According to rev-vdW-DF2, the Mn_5 cluster on a 1T-PtSe<sub>2</sub> monolayer (lowest-energy geometry found, no chemical reaction with the support) (remark: the same calculation in r2SCAN+rVV10 missed its lab check; rests on an intact structure that is metastable against reacting with the surface; a lower structure may have been missed; the flat form isn't level) has a cluster binding energy per atom with respect to atoms in vacuum (> 0 if bound) of 2.11 eV. According to GGA-PBEsol, niobium cluster (n = 3) on a bare RuO<sub>2</sub>(110) substrate (putative global minimum, including any reaction with the surface) (remark: the same calculation in r2SCAN+rVV10 missed its lab check; it reacts with the surface, and a lower structure may well be missing; the program warned about an electronic state; the slab's magnetism may be an artefact) has a cluster binding energy per atom with respect to atoms in vacuum (> 0 if bound) of 10.04 eV. At the rev-vdW-DF2 level, a 2-atom Nb cluster on hydroxylated monoclinic HfO2(-111), with 2.3 terminal OH and 2.3 bridging OH per nm² (lowest form found, unreacted with the surface) (remark: the same calculation in r2SCAN+rVV10 missed its lab check; rests on an intact structure that is metastable against reacting with the surface; the program warned about an electronic state) shows a cluster binding energy per atom with respect to atoms in vacuum (> 0 if bound) of 4.32 eV. At the HSE06+D3(BJ)//r2SCAN+rVV10 level, a 6-atom Co cluster on α-cristobalite SiO<sub>2</sub>(101) at 4.9 Cl nm⁻² (lowest-energy geometry found, no chemical reaction with the support) (remark: the same calculation in r2SCAN+rVV10 missed its lab check; rests on an intact structure that is metastable against reacting with the surface) shows a cluster binding energy per atom with respect to atoms in vacuum (> 0 if bound) of 1.67 eV and a splitting energy into 4-atom + 2-atom adsorbed clusters of 3.08 eV. At the GGA-PBEsol level, 4-atom Nb cluster on the Ir(111) surface (lowest-energy geometry found, no chemical reaction with the support) (remark: the same calculation in r2SCAN+rVV10 missed its lab check; the program warned about an electronic state) shows a cluster binding energy per atom with respect to atoms in vacuum (> 0 if bound) of 7.49 eV. At the rev-vdW-DF2 level, a 2-atom Nb cluster on the hydroxylated α-Al<sub>2</sub>O<sub>3</sub>(0001) surface (bridging OH density 15.3 nm⁻²) (lowest-energy geometry found, no chemical reaction with the support) (remark: the same calculation in r2SCAN+rVV10 missed its lab check; may include a change of the surface itself; rests on an intact structure that is metastable against reacting with the surface; the program warned about an electronic state) shows a cluster binding energy per atom with respect to atoms in vacuum (> 0 if bound) of 3.46 eV. According to HSE06+D3(BJ)//r2SCAN+rVV10, ruthenium cluster (n = 4) on a bare GaN(10-10) substrate (lowest-energy geometry found, no chemical reaction with the support) (remark: the same calculation in r2SCAN+rVV10 missed its lab check; a larger cell may hold a lower, longer shape; its magnetic state differs between methods) has a cluster binding energy per atom with respect to atoms in vacuum (> 0 if bound) of 3.84 eV and a splitting energy into 2-atom + 2-atom adsorbed clusters of 0.71 eV. At the r2SCAN+rVV10 level, Co_3 cluster on Ge(100)-(2×1) with H on both dimer atoms, one apiece (putative global minimum, including any reaction with the surface) (remark: this method missed its lab check; an atom lies within the surface; it reacts with the surface, and a lower structure may well be missing) shows a cluster binding energy per atom with respect to atoms in vacuum (> 0 if bound) of 3.41 eV. According to GGA-PBEsol, a 5-atom Sn cluster on monolayer 1T-SnS2 (lowest form found, unreacted with the surface) (remark: the same calculation in r2SCAN+rVV10 missed its lab check; the program warned about an electronic state) has a cluster binding energy per atom with respect to atoms in vacuum (> 0 if bound) of 3.02 eV. At the GGA-PBEsol level, niobium cluster (n = 6) on a graphene support (lowest-energy geometry found, no chemical reaction with the support) (remark: the same calculation in r2SCAN+rVV10 missed its lab check; the program warned about an electronic state) shows a cluster binding energy per atom with respect to atoms in vacuum (> 0 if bound) of 5.28 eV. According to rev-vdW-DF2, Nb_6 on clean Si(100)-p(2×2) with buckled dimers (lowest-energy geometry found, no chemical reaction with the support) (remark: the same calculation in r2SCAN+rVV10 missed its lab check; an atom lies within the surface; rests on an intact structure that is metastable against reacting with the surface; the program warned about an electronic state; the flat form isn't level) has a cluster binding energy per atom with respect to atoms in vacuum (> 0 if bound) of 6.69 eV. According to GGA-PBEsol, Pt_3 supported on the 0.5 ML (2×1) phase of O chemisorbed in the threefold hollows of W(110) (lowest-energy geometry found, no chemical reaction with the support) (remark: the same calculation in r2SCAN+rVV10 missed its lab check; rests on an intact structure that is metastable against reacting with the surface; the program warned about an electronic state) has a cluster binding energy per atom with respect to atoms in vacuum (> 0 if bound) of 6.22 eV. At the GGA-PBEsol level, niobium cluster (n = 3) on a bare RuAl(110) substrate (lowest-energy geometry found, no chemical reaction with the support) (remark: the same calculation in r2SCAN+rVV10 missed its lab check; the program warned about an electronic state) shows a cluster binding energy per atom with respect to atoms in vacuum (> 0 if bound) of 7.11 eV. According to rev-vdW-DF2, adsorbed Sn cluster of size n = 6 on an isolated MoS<sub>2</sub> monolayer with a 1/16 fraction of S vacancies in its top S plane (lowest-energy geometry found, no chemical reaction with the support) (remark: the same calculation in r2SCAN+rVV10 missed its lab check; the program warned about an electronic state) has a cluster binding energy per atom with respect to atoms in vacuum (> 0 if bound) of 2.99 eV. According to rev-vdW-DF2, a 3-atom Mn cluster on monolayer MoTe2 (lowest form found, unreacted with the surface) (remark: the same calculation in r2SCAN+rVV10 missed its lab check; an atom lies within the surface; rests on an intact structure that is metastable against reacting with the surface) has a cluster binding energy per atom with respect to atoms in vacuum (> 0 if bound) of 1.81 eV.